First-principles data

With optB88-vdW, we obtain for Sc3In3HfSe8 [R-3m] (remark: doubtful: it includes the strain energy of another functional's geometry) an energy of formation of -1.28 eV/atom. With r2SCAN, we obtain for In3Al2P5 [C2/m] a volume of 18.9 Å³/atom.